Computed values

Compound; Symmetry; Method; Remark; ΔEf [eV per atom]; lab value
Ru2TaVO8; Imm2; DFT-r2SCAN; -; -2.05; -
Ni2ZrGe2; I4/mmm; PET-OMat-S (machine-learned potential); -; -0.56; -
Ba2Sr6Ca; C2/m; r2SCAN+SOC; doubtful: it includes the strain energy of another functional's geometry; 0.02; -
Sc7TiMo2Al6; C2; DFT-PBEsol; -; -0.37; -
Hf2MoRu; P4/mmm; DFT-PBEsol; -; -0.38; -
Ti3Ir2NiGa3; P-62m; DFT (LDA); -; -0.78; -
Cs2TaBr3ClI2; Fmm2; MACE-MPA-0 (machine-learned potential); -; -1.44; -
tungsten(IV) sulfide (WS2); Pmn2_1; HSE06+D3(BJ); -; -0.80; WS2 (hexagonal, P63/mmc): formation enthalpy = -259.4 kJ/mol (298 K)